First-principles data

DFT-r2SCAN predicts that L10 NiCu [P4/mmm, no. 123] has an interband contribution to ε2 at 3 eV of 11 and an interband contribution to ε2 at 5 eV of 5.4. DFT-r2SCAN predicts that Sc₂Ni₃Si₅ [Ibam, no. 72] has an interband contribution to ε2 at 3 eV of 17 and an interband contribution to ε2 at 5 eV of 10. DFT-r2SCAN predicts that LaPd5 [P6/mmm] has an interband contribution to ε2 at 3 eV of 13 and an interband contribution to ε2 at 5 eV of 7.3. r²SCAN+rVV10 gives Ca₂AuTe [Cmcm, no. 63] an interband contribution to ε2 at 3 eV of 9.7 and an interband contribution to ε2 at 5 eV of 5.8. DFT-r2SCAN gives η-Ti₃Cu₃O an interband contribution to ε2 at 0.5 eV of 89, an interband contribution to ε2 at 0.75 eV of 60, an interband contribution to ε2 at 1 eV of 40, an interband contribution to ε2 at 1.25 eV of 31, an interband contribution to ε2 at 1.5 eV of 22 and an interband contribution to ε2 at 2 eV of 17. r²SCAN+rVV10 predicts that PdPtSe₄ [P2/m, no. 10] has an interband contribution to ε2 at 3 eV of 13 and an interband contribution to ε2 at 5 eV of 4.2. DFT-r2SCAN gives Ti₄Co₅Ni [P4/mmm, no. 123] an interband contribution to ε2 at 0.5 eV of 61, an interband contribution to ε2 at 0.75 eV of 40, an interband contribution to ε2 at 1 eV of 20, an interband contribution to ε2 at 1.25 eV of 18, an interband contribution to ε2 at 1.5 eV of 21 and an interband contribution to ε2 at 2 eV of 23. DFT-r2SCAN predicts that MgZn₆Al₂ [Immm, no. 71] has an interband contribution to ε2 at 3 eV of 11 and an interband contribution to ε2 at 5 eV of 1.9. DFT-r2SCAN gives Sr₄Ru₃O₁₀ [Cmce, no. 64] an interband contribution to ε2 at 3 eV of 4.1 and an interband contribution to ε2 at 5 eV of 2.8. DFT-r2SCAN gives Ca₃Ir₂B [C2/c, no. 15] an interband contribution to ε2 at 0.5 eV of 45, an interband contribution to ε2 at 0.75 eV of 27, an interband contribution to ε2 at 1 eV of 19, an interband contribution to ε2 at 1.25 eV of 18, an interband contribution to ε2 at 1.5 eV of 17 and an interband contribution to ε2 at 2 eV of 8.6. DFT-r2SCAN predicts that Ir₂ZnIn₂ [C2/c, no. 15] has an interband contribution to ε2 at 0.5 eV of 59, an interband contribution to ε2 at 0.75 eV of 44, an interband contribution to ε2 at 1 eV of 34, an interband contribution to ε2 at 1.25 eV of 28, an interband contribution to ε2 at 1.5 eV of 25 and an interband contribution to ε2 at 2 eV of 19. DFT-r2SCAN gives Hf4TlInC2 [P-6m2] an interband contribution to ε2 at 0.5 eV of 18, an interband contribution to ε2 at 0.75 eV of 19, an interband contribution to ε2 at 1 eV of 24, an interband contribution to ε2 at 1.25 eV of 25, an interband contribution to ε2 at 1.5 eV of 17 and an interband contribution to ε2 at 2 eV of 19. DFT-r2SCAN gives SrIrAuGa₂ [P4/nmm, no. 129] an interband contribution to ε2 at 3 eV of 6.6 and an interband contribution to ε2 at 5 eV of 4.4. r²SCAN+rVV10 gives SrLa₄Sb₅ [Immm, no. 71] an interband contribution to ε2 at 3 eV of 9.7 and an interband contribution to ε2 at 5 eV of 8.9. DFT-r2SCAN gives RuGa [C2/m, no. 12] an interband contribution to ε2 at 0.5 eV of 65, an interband contribution to ε2 at 0.75 eV of 52, an interband contribution to ε2 at 1 eV of 36, an interband contribution to ε2 at 1.25 eV of 33, an interband contribution to ε2 at 1.5 eV of 33 and an interband contribution to ε2 at 2 eV of 26. DFT-r2SCAN gives Sr2Pd4Zn5 [Fmmm] an interband contribution to ε2 at 3 eV of 6.9 and an interband contribution to ε2 at 5 eV of 4.1. DFT-r2SCAN predicts that Pd3Au4Zn4 [Immm] has an interband contribution to ε2 at 0.5 eV of 95, an interband contribution to ε2 at 0.75 eV of 47, an interband contribution to ε2 at 1 eV of 27, an interband contribution to ε2 at 1.25 eV of 19, an interband contribution to ε2 at 1.5 eV of 13 and an interband contribution to ε2 at 2 eV of 8.2. DFT-r2SCAN gives YMg₁₆Al₁₂ [I-43m, no. 217] an interband contribution to ε2 at 3 eV of 9.0 and an interband contribution to ε2 at 5 eV of 1.7. DFT-r2SCAN gives CaYSc2 [P4mm] an interband contribution to ε2 at 0.5 eV of 30, an interband contribution to ε2 at 0.75 eV of 38, an interband contribution to ε2 at 1 eV of 37, an interband contribution to ε2 at 1.25 eV of 32, an interband contribution to ε2 at 1.5 eV of 24 and an interband contribution to ε2 at 2 eV of 14. r²SCAN+rVV10 predicts that La₄YTe₅ [I4/m, no. 87] has an interband contribution to ε2 at 0.5 eV of 13, an interband contribution to ε2 at 0.75 eV of 4.4, an interband contribution to ε2 at 1 eV of 3.0, an interband contribution to ε2 at 1.25 eV of 2.8, an interband contribution to ε2 at 1.5 eV of 2.9 and an interband contribution to ε2 at 2 eV of 3.6. r²SCAN+U gives Sr₂CoTiO₆ [P4/mmm, no. 123] an interband contribution to ε2 at 3 eV of 1.8 and an interband contribution to ε2 at 5 eV of 4.3. DFT-r2SCAN predicts that ordered AuIn₀.₅Al₀.₅ [R-3m, no. 166] has an interband contribution to ε2 at 3 eV of 7.3 and an interband contribution to ε2 at 5 eV of 4.7. DFT-r2SCAN gives La₂Pd₂GeBi [P-6m2, no. 187] an interband contribution to ε2 at 0.5 eV of 30, an interband contribution to ε2 at 0.75 eV of 16, an interband contribution to ε2 at 1 eV of 24, an interband contribution to ε2 at 1.25 eV of 26, an interband contribution to ε2 at 1.5 eV of 27 and an interband contribution to ε2 at 2 eV of 9.0. DFT-r2SCAN predicts that ordered PdIn₀.₂₅Al₀.₇₅ [R-3m, no. 166] has an interband contribution to ε2 at 3 eV of 8.6 and an interband contribution to ε2 at 5 eV of 5.8. DFT-r2SCAN gives Pd₃InBi₂ [Cmcm, no. 63] an interband contribution to ε2 at 3 eV of 9.0 and an interband contribution to ε2 at 5 eV of 5.5. DFT-r2SCAN gives TiPd₂Pt [Amm2, no. 38] an interband contribution to ε2 at 0.5 eV of 23, an interband contribution to ε2 at 0.75 eV of 24, an interband contribution to ε2 at 1 eV of 32, an interband contribution to ε2 at 1.25 eV of 41, an interband contribution to ε2 at 1.5 eV of 45 and an interband contribution to ε2 at 2 eV of 41. DFT-r2SCAN gives NiAu₄Zn₅ [P4/mmm, no. 123] an interband contribution to ε2 at 0.5 eV of 61, an interband contribution to ε2 at 0.75 eV of 37, an interband contribution to ε2 at 1 eV of 16, an interband contribution to ε2 at 1.25 eV of 9.1, an interband contribution to ε2 at 1.5 eV of 8.0 and an interband contribution to ε2 at 2 eV of 11. r²SCAN+rVV10 predicts that PtIn2Bi2Se2 [C2/m] has an interband contribution to ε2 at 3 eV of 15 and an interband contribution to ε2 at 5 eV of 7.1. DFT-r2SCAN gives ScNi₂Ge₃ [I4/mmm, no. 139] an interband contribution to ε2 at 3 eV of 14 and an interband contribution to ε2 at 5 eV of 10. r²SCAN+rVV10 gives La5BiSe4 [Immm] an interband contribution to ε2 at 0.5 eV of 30, an interband contribution to ε2 at 0.75 eV of 8.5, an interband contribution to ε2 at 1 eV of 4.1, an interband contribution to ε2 at 1.25 eV of 2.5, an interband contribution to ε2 at 1.5 eV of 2.5 and an interband contribution to ε2 at 2 eV of 3.8. DFT-r2SCAN gives CaY₂ZrAs₄ [P2/m, no. 10] an interband contribution to ε2 at 3 eV of 9.5 and an interband contribution to ε2 at 5 eV of 8.0. DFT-r2SCAN predicts that Ba₂RuPtGa₆ [R-3m, no. 166] has an interband contribution to ε2 at 0.5 eV of 55, an interband contribution to ε2 at 0.75 eV of 45, an interband contribution to ε2 at 1 eV of 26, an interband contribution to ε2 at 1.25 eV of 23, an interband contribution to ε2 at 1.5 eV of 20 and an interband contribution to ε2 at 2 eV of 17.